Hf-Ru-Fe compound Hf3Ru2Fe (No. 123)
functional: r2SCAN
heat of formation: -0.6 eV/atom

titanium tungsten silicide (Ti2WSi6) (No. 21)
functional: PBEsol
heat of formation: -0.6 eV/atom